Bi2Te2Se in P2_1/m, electrons / r²SCAN+SOC (remark: The undoped crystal's own electrons and holes change the coefficient by 10 μV/K or more up to 10¹⁹ per cm³ at 300 K, up to 10²⁰ at 600 K and up to 10²⁰ at 900 K, and the second set's often at heavier doping and lower temperature too. Those values hang on the gap, and on giving electrons and holes the same relaxation time. r2SCAN usually makes a gap too narrow. HSE06 gives these bands a gap of 0.17 eV) / Seebeck coefficient at 600 K (doping 1e+18 per cm³): -137 μV/K / Seebeck coefficient at 600 K (doping 1e+19 per cm³): -154 μV/K / Seebeck coefficient at 600 K (doping 1e+20 per cm³): -185 μV/K / Seebeck coefficient at 600 K (doping 1e+21 per cm³): -52 μV/K
B2 rhodium aluminide, electrons / r²SCAN+SOC (remark: The undoped crystal's own electrons and holes change the coefficient by 10 μV/K or more up to 10²¹ per cm³ at 300 K, up to 10²¹ at 600 K and up to 10²¹ at 900 K, and the second set's often at heavier doping and lower temperature too. Those values hang on the overlap, and on giving electrons and holes the same relaxation time. HSE06 gives these bands no gap) / Seebeck coefficient at 600 K (doping 1e+18 per cm³): -8 μV/K / Seebeck coefficient at 600 K (doping 1e+19 per cm³): -8 μV/K / Seebeck coefficient at 600 K (doping 1e+20 per cm³): -8 μV/K / Seebeck coefficient at 600 K (doping 1e+21 per cm³): -10 μV/K
Li2Sb in P-62c, holes / r²SCAN+SOC (remark: The undoped crystal's own electrons and holes change the coefficient by 10 μV/K or more up to 10²¹ per cm³ at 300 K, up to 10²¹ at 600 K and up to 10²¹ at 900 K, and the second set's often at heavier doping and lower temperature too. Those values, of which some even have their sign reversed, hang on the overlap, and on giving electrons and holes the same relaxation time. r2SCAN can close a real gap. HSE06 gives these bands no gap) / Seebeck coefficient at 600 K (doping 1e+18 per cm³): 0 μV/K / Seebeck coefficient at 600 K (doping 1e+19 per cm³): 0 μV/K / Seebeck coefficient at 600 K (doping 1e+20 per cm³): 1 μV/K / Seebeck coefficient at 600 K (doping 1e+21 per cm³): 0 μV/K
BaCl2·2H2O in P21/c, electrons / HSE06+SOC / Seebeck coefficient at 600 K (doping 1e+18 per cm³): -467 μV/K / Seebeck coefficient at 600 K (doping 1e+19 per cm³): -272 μV/K / Seebeck coefficient at 600 K (doping 1e+20 per cm³): -105 μV/K
CaB2C2 in I4/mcm, holes / HSE06+SOC / Seebeck coefficient at 600 K (doping 1e+18 per cm³): 664 μV/K / Seebeck coefficient at 600 K (doping 1e+19 per cm³): 466 μV/K / Seebeck coefficient at 600 K (doping 1e+20 per cm³): 274 μV/K / Seebeck coefficient at 600 K (doping 1e+21 per cm³): 121 μV/K
TaPtAl in F-43m, electrons / HSE06+SOC / Seebeck coefficient at 600 K (doping 1e+18 per cm³): -520 μV/K / Seebeck coefficient at 600 K (doping 1e+19 per cm³): -324 μV/K / Seebeck coefficient at 600 K (doping 1e+20 per cm³): -147 μV/K / Seebeck coefficient at 600 K (doping 1e+21 per cm³): -49 μV/K
rutile MgF2 in P42/mnm, electrons / HSE06+SOC / Seebeck coefficient at 600 K (doping 1e+18 per cm³): -502 μV/K / Seebeck coefficient at 600 K (doping 1e+19 per cm³): -306 μV/K / Seebeck coefficient at 600 K (doping 1e+20 per cm³): -130 μV/K
Y(SeO3)F in P2_1/c, holes / HSE06+SOC / Seebeck coefficient at 600 K (doping 1e+18 per cm³): 776 μV/K / Seebeck coefficient at 600 K (doping 1e+19 per cm³): 578 μV/K / Seebeck coefficient at 600 K (doping 1e+20 per cm³): 380 μV/K / Seebeck coefficient at 600 K (doping 1e+21 per cm³): 183 μV/K
SrMg2P2 in P-3m1, electrons / HSE06+SOC / Seebeck coefficient at 600 K (doping 1e+18 per cm³): -615 μV/K / Seebeck coefficient at 600 K (doping 1e+19 per cm³): -417 μV/K / Seebeck coefficient at 600 K (doping 1e+20 per cm³): -225 μV/K / Seebeck coefficient at 600 K (doping 1e+21 per cm³): -70 μV/K
RuMo2Se4 in P-1, holes / HSE06+SOC / Seebeck coefficient at 600 K (doping 1e+18 per cm³): 537 μV/K / Seebeck coefficient at 600 K (doping 1e+19 per cm³): 342 μV/K / Seebeck coefficient at 600 K (doping 1e+20 per cm³): 169 μV/K / Seebeck coefficient at 600 K (doping 1e+21 per cm³): 71 μV/K
As2TeSe2 in C2/m, electrons / r²SCAN+SOC (remark: The undoped crystal's own electrons and holes change the coefficient by 10 μV/K or more up to 10¹⁹ per cm³ at 900 K, and the second set's often at heavier doping and lower temperature too. Those values hang on the gap, and on giving electrons and holes the same relaxation time. r2SCAN usually makes a gap too narrow. HSE06 gives these bands a gap of 0.91 eV) / Seebeck coefficient at 600 K (doping 1e+18 per cm³): -490 μV/K / Seebeck coefficient at 600 K (doping 1e+19 per cm³): -299 μV/K / Seebeck coefficient at 600 K (doping 1e+20 per cm³): -130 μV/K / Seebeck coefficient at 600 K (doping 1e+21 per cm³): -72 μV/K
GeSb2Se4 in R3m, holes / r²SCAN+SOC (remark: The undoped crystal's own electrons and holes change the coefficient by 10 μV/K or more up to 10¹⁹ per cm³ at 300 K, up to 10²⁰ at 600 K and up to 10²⁰ at 900 K, and the second set's often at heavier doping and lower temperature too. Those values, of which some even have their sign reversed, hang on the gap, and on giving electrons and holes the same relaxation time. r2SCAN usually makes a gap too narrow. HSE06 gives these bands a gap of 0.08 eV) / Seebeck coefficient at 600 K (doping 1e+18 per cm³): 36 μV/K / Seebeck coefficient at 600 K (doping 1e+19 per cm³): 78 μV/K / Seebeck coefficient at 600 K (doping 1e+20 per cm³): 136 μV/K / Seebeck coefficient at 600 K (doping 1e+21 per cm³): 51 μV/K
Rb2BeF4 in Pnma, holes / r²SCAN+SOC (remark: The holes are so heavy that they may hop rather than move in bands, which the calculation assumes) / Seebeck coefficient at 600 K (doping 1e+18 per cm³): 874 μV/K / Seebeck coefficient at 600 K (doping 1e+19 per cm³): 676 μV/K / Seebeck coefficient at 600 K (doping 1e+20 per cm³): 477 μV/K / Seebeck coefficient at 600 K (doping 1e+21 per cm³): 278 μV/K
MgSc2SnO6 in R3, holes / HSE06+SOC / Seebeck coefficient at 600 K (doping 1e+18 per cm³): 865 μV/K / Seebeck coefficient at 600 K (doping 1e+19 per cm³): 666 μV/K / Seebeck coefficient at 600 K (doping 1e+20 per cm³): 468 μV/K / Seebeck coefficient at 600 K (doping 1e+21 per cm³): 270 μV/K
ordered Sr0.5Ca0.5P in P-62m, holes / HSE06+SOC / Seebeck coefficient at 600 K (doping 1e+18 per cm³): 566 μV/K / Seebeck coefficient at 600 K (doping 1e+19 per cm³): 370 μV/K / Seebeck coefficient at 600 K (doping 1e+20 per cm³): 187 μV/K / Seebeck coefficient at 600 K (doping 1e+21 per cm³): 59 μV/K
SrGa2Te4 in I422, holes / r²SCAN+SOC (remark: The undoped crystal's own electrons and holes change the coefficient by 10 μV/K or more up to 10¹⁸ per cm³ at 600 K and up to 10¹⁹ at 900 K, and the second set's often at heavier doping and lower temperature too. Those values, of which some even have their sign reversed, hang on the gap, and on giving electrons and holes the same relaxation time. r2SCAN usually makes a gap too narrow. HSE06 gives these bands a gap of 0.71 eV) / Seebeck coefficient at 600 K (doping 1e+18 per cm³): 232 μV/K / Seebeck coefficient at 600 K (doping 1e+19 per cm³): 361 μV/K / Seebeck coefficient at 600 K (doping 1e+20 per cm³): 192 μV/K / Seebeck coefficient at 600 K (doping 1e+21 per cm³): 87 μV/K
alpha-calcium borohydride in Fddd, electrons / r²SCAN+SOC / Seebeck coefficient at 600 K (doping 1e+18 per cm³): -539 μV/K / Seebeck coefficient at 600 K (doping 1e+19 per cm³): -342 μV/K / Seebeck coefficient at 600 K (doping 1e+20 per cm³): -159 μV/K / Seebeck coefficient at 600 K (doping 1e+21 per cm³): -42 μV/K
MgCd2Se3 in Imm2, holes / r²SCAN+SOC / Seebeck coefficient at 600 K (doping 1e+18 per cm³): 646 μV/K / Seebeck coefficient at 600 K (doping 1e+19 per cm³): 449 μV/K / Seebeck coefficient at 600 K (doping 1e+20 per cm³): 259 μV/K / Seebeck coefficient at 600 K (doping 1e+21 per cm³): 108 μV/K
reidite (ZrSiO4) in I41/a, electrons / r²SCAN+SOC (remark: The electrons are so heavy that they may hop rather than move in bands, which the calculation assumes) / Seebeck coefficient at 600 K (doping 1e+18 per cm³): -857 μV/K / Seebeck coefficient at 600 K (doping 1e+19 per cm³): -658 μV/K / Seebeck coefficient at 600 K (doping 1e+20 per cm³): -460 μV/K / Seebeck coefficient at 600 K (doping 1e+21 per cm³): -262 μV/K
PKU-5 (Al4B6O15), holes / r²SCAN+SOC / Seebeck coefficient at 600 K (doping 1e+18 per cm³): 775 μV/K / Seebeck coefficient at 600 K (doping 1e+19 per cm³): 577 μV/K / Seebeck coefficient at 600 K (doping 1e+20 per cm³): 378 μV/K / Seebeck coefficient at 600 K (doping 1e+21 per cm³): 176 μV/K
PrRhC2 in Amm2, holes / r²SCAN+SOC (remark: The undoped crystal's own electrons and holes change the coefficient by 10 μV/K or more up to 10²¹ per cm³ at 300 K, up to 10²¹ at 600 K and up to 10²¹ at 900 K, and the second set's often at heavier doping and lower temperature too. Those values, of which some even have their sign reversed, hang on the overlap, and on giving electrons and holes the same relaxation time. r2SCAN can close a real gap) / Seebeck coefficient at 600 K (doping 1e+18 per cm³): -14 μV/K / Seebeck coefficient at 600 K (doping 1e+19 per cm³): -14 μV/K / Seebeck coefficient at 600 K (doping 1e+20 per cm³): -13 μV/K / Seebeck coefficient at 600 K (doping 1e+21 per cm³): -10 μV/K
Na5CuO2S in P4/mmm, holes / HSE06+SOC / Seebeck coefficient at 600 K (doping 1e+18 per cm³): 766 μV/K / Seebeck coefficient at 600 K (doping 1e+19 per cm³): 568 μV/K / Seebeck coefficient at 600 K (doping 1e+20 per cm³): 372 μV/K / Seebeck coefficient at 600 K (doping 1e+21 per cm³): 187 μV/K
petedunnite (CaZnSi2O6) in C2/c, holes / r²SCAN+SOC / Seebeck coefficient at 600 K (doping 1e+18 per cm³): 800 μV/K / Seebeck coefficient at 600 K (doping 1e+19 per cm³): 602 μV/K / Seebeck coefficient at 600 K (doping 1e+20 per cm³): 404 μV/K / Seebeck coefficient at 600 K (doping 1e+21 per cm³): 213 μV/K
BiGa2BO6 in C2/c, electrons / HSE06+SOC / Seebeck coefficient at 600 K (doping 1e+18 per cm³): -723 μV/K / Seebeck coefficient at 600 K (doping 1e+19 per cm³): -525 μV/K / Seebeck coefficient at 600 K (doping 1e+20 per cm³): -327 μV/K / Seebeck coefficient at 600 K (doping 1e+21 per cm³): -134 μV/K